[hybrid DFT (HSE06)] rhombohedral lithium metaniobate (R3c, #161), phosphorus interstitial (P_i) (remark: this charge state isn't settled): closest phosphorus–oxygen distance, charge state +5 = 1.54 angstrom, closest phosphorus–oxygen distance, charge state +3 = 1.57 angstrom, closest phosphorus–oxygen distance, charge state +2 = 1.56 angstrom, closest phosphorus–oxygen distance, charge state -2 = 1.77 angstrom
[DFT (r2SCAN)] ferroelectric orthorhombic zirconium(IV) oxide, oxygen-site phosphorus (P_O), at the 4a Wyckoff position with 3 Zr + 1 O neighbours, average distance 2.23 Å: closest phosphorus–oxygen distance, charge state +5 = 1.58 angstrom, P dopant offset from the lattice site at q = +5 = 1.23 angstrom, closest phosphorus–oxygen distance, charge state +3 = 1.64 angstrom, P dopant offset from the lattice site at q = +3 = 1.16 angstrom, closest phosphorus–oxygen distance, charge state +1 = 1.74 angstrom, P dopant offset from the lattice site at q = +1 = 0.76 angstrom
[DFT (r2SCAN)] ceria (CeO2) (Fm-3m), P on O's site: closest phosphorus–oxygen distance, charge state +7 = 1.53 angstrom, P dopant offset from the lattice site at q = +7 = 1.61 angstrom, closest phosphorus–oxygen distance, charge state +5 = 1.59 angstrom, P dopant offset from the lattice site at q = +5 = 0.49 angstrom, closest phosphorus–oxygen distance, charge state +3 = 1.60 angstrom, P dopant offset from the lattice site at q = +3 = 0.59 angstrom
[DD-RSH-CAM] ordered PbZr0.5Ti0.5O3 (R3m, #160), lead-site phosphorus (P_Pb), substitutional site 3a, coordination number 9 with O ligands, mean bond length at the site 2.77 Å (remark: this charge state isn't settled): closest phosphorus–oxygen distance, charge state +3 = 1.50 angstrom, P dopant offset from the lattice site at q = +3 = 1.10 angstrom, closest phosphorus–oxygen distance, charge state +1 = 1.63 angstrom, P dopant offset from the lattice site at q = +1 = 0.81 angstrom, closest phosphorus–oxygen distance, charge state 0 = 1.62 angstrom, P dopant offset from the lattice site at q = 0 = 0.76 angstrom